First-principles data

Formula & Symmetry & Case & Functional & E$_{vac}$ − E$_{VBM}$ [eV] \\
\hline
(11$\bar{2}$0)-oriented ZnHgS$_2$ surface & P3m1 & 3.9 Å thick & PBE & 6.0 \\
ScGaAlN3 & I4mm & (110) surface, 6.5 Å film & LDA & 4.5 \\